Q: What does r2SCAN-D4//ωB97X-D3(BJ) give for gaseous TiO (name: titanium monoxide) (remark: not checked against measurements)?
A: The IE_v is 7.03 eV, the E(neutral) − E(anion) with both at the neutral equilibrium geometry is 0.90 eV, the AEA is 0.93 eV and the vertical detachment energy (VDE) of the anion is 0.94 eV.

Q: What does PBE0-D3(BJ)//ωB97X-D3(BJ) give for gaseous Ge(CF3) (name: (trifluoromethyl)germanium) (remark: not checked against measurements)?
A: The IE_v is 8.31 eV, the IP_ad (cation rearranges during geometry optimization) is 7.40 eV, the E(neutral) − E(anion) with both at the neutral equilibrium geometry is 1.67 eV, the AEA is 1.79 eV and the vertical detachment energy (VDE) of the anion is 1.88 eV.

Q: What does ωB97M-V//ωB97X-D3(BJ) give for gaseous Ta(OH)3 (name: trihydroxotantalum) (remark: not checked against measurements)?
A: The IE_v is 6.46 eV and the adiabatic IE is 6.34 eV.

Task: estimate the PBE0-D3(BJ)//ωB97X-D3(BJ) result for gaseous MoCl6 (name: molybdenum hexachloride) (remark: not checked against measurements).
Answer: IE_v 10.74 eV, IP_ad (cation rearranges during geometry optimization) 9.10 eV, E(neutral) − E(anion) with both at the neutral equilibrium geometry 4.48 eV, AEA 4.72 eV and vertical detachment energy (VDE) of the anion 4.77 eV

Task: estimate the PBE0-D3(BJ)//ωB97X-D3(BJ) result for gaseous B(NH2)2 (name: diamidoboron) (remark: not checked against measurements).
Answer: IE_v 7.86 eV, adiabatic IE 5.89 eV, AEA -0.10 eV and vertical detachment energy (VDE) of the anion 0.10 eV

Q: What does CCSD(T)//ωB97X-D3(BJ) give for gaseous Ga(OSiH3) (name: (siloxo)gallium) (remark: not checked against measurements)?
A: The IE_v is 10.16 eV and the adiabatic IE is 9.72 eV.

Q: What does ωB97M-V//ωB97X-D3(BJ) give for gaseous RuHF2 (name: difluorohydridoruthenium) (remark: not checked against measurements)?
A: The IE_v is 10.87 eV, the adiabatic IE is 10.57 eV, the E(neutral) − E(anion) with both at the neutral equilibrium geometry is 1.87 eV, the AEA is 2.02 eV and the vertical detachment energy (VDE) of the anion is 2.15 eV.

Q: What does ωB97M-V//ωB97X-D3(BJ) give for gaseous HfCl2Br2 (name: dibromodichlorohafnium) (remark: not checked against measurements)?
A: The IE_v is 11.05 eV, the adiabatic IE is 10.55 eV, the E(neutral) − E(anion) with both at the neutral equilibrium geometry is 0.80 eV, the AEA is 1.28 eV and the vertical detachment energy (VDE) of the anion is 2.30 eV.

Task: estimate the ωB97M-V//ωB97X-D3(BJ) result for gaseous AlH(CF3) (name: hydrido(trifluoromethyl)aluminium) (remark: not checked against measurements).
Answer: IE_v 8.46 eV, IP_ad (cation rearranges during geometry optimization) 6.04 eV, E(neutral) − E(anion) with both at the neutral equilibrium geometry 1.44 eV, AEA 1.91 eV and vertical detachment energy (VDE) of the anion 2.26 eV

Q: What does PBE0-D3(BJ)//ωB97X-D3(BJ) give for gaseous NsBu2 (name: di-sec-butylaminyl radical) (remark: not checked against measurements)?
A: The IE_v is 8.58 eV, the IP_ad (cation rearranges during geometry optimization) is 4.53 eV, the E(neutral) − E(anion) with both at the neutral equilibrium geometry is 0.42 eV and the vertical detachment energy (VDE) of the anion is 0.82 eV.

Task: estimate the B2GP-PLYP-D3(BJ)//ωB97X-D3(BJ) result for gaseous YH(OEt)2 (name: diethoxohydridoyttrium) (remark: not checked against measurements).
Answer: IE_v 8.66 eV, adiabatic IE 8.07 eV, E(neutral) − E(anion) with both at the neutral equilibrium geometry 0.28 eV, AEA 0.55 eV and vertical detachment energy (VDE) of the anion 0.71 eV

Task: estimate the ωB97M-V//ωB97X-D3(BJ) result for gaseous AlMe(hfac) (name: (hexafluoroacetylacetonato)(methyl)aluminium) (remark: not checked against measurements).
Answer: IE_v 7.38 eV, adiabatic IE 6.94 eV and E(neutral) − E(anion) with both at the neutral equilibrium geometry 0.89 eV

Q: What does B2GP-PLYP-D3(BJ)//ωB97X-D3(BJ) give for gaseous RuO2Br (name: bromodioxoruthenium) (remark: not checked against measurements)?
A: The IE_v is 9.99 eV, the E(neutral) − E(anion) with both at the neutral equilibrium geometry is 2.85 eV, the AEA is 3.15 eV and the vertical detachment energy (VDE) of the anion is 3.15 eV.

Q: What does B2GP-PLYP-D3(BJ)//ωB97X-D3(BJ) give for gaseous AsOF (name: fluorooxoarsenic) (remark: not checked against measurements)?
A: The IE_v is 11.86 eV, the adiabatic IE is 11.43 eV, the E(neutral) − E(anion) with both at the neutral equilibrium geometry is 0.98 eV, the AEA is 1.26 eV and the vertical detachment energy (VDE) of the anion is 1.37 eV.

Q: What does B2GP-PLYP-D3(BJ)//ωB97X-D3(BJ) give for gaseous LaOF (name: fluorooxolanthanum) (remark: not checked against measurements)?
A: The IE_v is 9.02 eV, the adiabatic IE is 8.63 eV and the E(neutral) − E(anion) with both at the neutral equilibrium geometry is 0.81 eV.

Task: estimate the CCSD(T)//ωB97X-D3(BJ) result for gaseous SiF2(OEt) (name: ethoxodifluorosilicon) (remark: not checked against measurements).
Answer: IE_v 9.25 eV, adiabatic IE 7.67 eV, E(neutral) − E(anion) with both at the neutral equilibrium geometry 1.16 eV, AEA 2.05 eV and vertical detachment energy (VDE) of the anion 2.97 eV

Task: estimate the PBE0-D3(BJ)//ωB97X-D3(BJ) result for gaseous InCl3(thf) (name: trichloro(tetrahydrofuran)indium) (remark: not checked against measurements).
Answer: IE_v 10.41 eV, adiabatic IE 9.74 eV, E(neutral) − E(anion) with both at the neutral equilibrium geometry 0.25 eV, adiabatic electron affinity EA_ad (anion fragments into a weakly bound complex) 1.62 eV and vertical electron detachment energy of the weakly bound anionic fragment complex 3.64 eV

Task: estimate the PBE0-D3(BJ)//ωB97X-D3(BJ) result for gaseous GaMe2(OSiH3) (name: dimethyl(siloxo)gallium) (remark: not checked against measurements).
Answer: IE_v 9.57 eV, adiabatic IE 8.99 eV, AEA 0.29 eV and vertical detachment energy (VDE) of the anion 1.33 eV

Task: estimate the B2GP-PLYP-D3(BJ)//ωB97X-D3(BJ) result for gaseous CuH(hfac) (name: (hexafluoroacetylacetonato)hydridocopper) (remark: not checked against measurements).
Answer: IE_v 10.26 eV and IP_ad (cation rearranges during geometry optimization) 6.65 eV

Task: estimate the ωB97M-V//ωB97X-D3(BJ) result for gaseous MoCl3(NEt2) (name: trichloro(diethylamido)molybdenum) (remark: not checked against measurements).
Answer: IE_v 7.94 eV, adiabatic IE 7.53 eV, E(neutral) − E(anion) with both at the neutral equilibrium geometry 1.49 eV, AEA 2.24 eV and vertical detachment energy (VDE) of the anion 3.14 eV

Q: What does r2SCAN-D4//ωB97X-D3(BJ) give for gaseous BH3(OMe2) (name: (dimethyl ether)trihydridoboron) (remark: not checked against measurements)?
A: The IE_v is 10.07 eV and the adiabatic IE is 8.71 eV.

Task: estimate the PBE0-D3(BJ)//ωB97X-D3(BJ) result for gaseous AsS (name: arsenic monosulfide) (remark: not checked against measurements).
Answer: IE_v 8.06 eV, adiabatic IE 8.00 eV, E(neutral) − E(anion) with both at the neutral equilibrium geometry 1.53 eV, AEA 1.71 eV and vertical detachment energy (VDE) of the anion 1.80 eV

Task: estimate the B2GP-PLYP-D3(BJ)//ωB97X-D3(BJ) result for gaseous SiHMeCl (name: chlorohydrido(methyl)silicon) (remark: not checked against measurements).
Answer: IE_v 8.27 eV, adiabatic IE 7.19 eV, E(neutral) − E(anion) with both at the neutral equilibrium geometry 0.78 eV and vertical detachment energy (VDE) of the anion 2.21 eV

Task: estimate the PBE0-D3(BJ)//ωB97X-D3(BJ) result for gaseous AlH(iBu) (name: hydrido(isobutyl)aluminium) (remark: not checked against measurements).
Answer: IE_v 7.15 eV, E(neutral) − E(anion) with both at the neutral equilibrium geometry 0.52 eV, AEA 0.93 eV and vertical detachment energy (VDE) of the anion 1.19 eV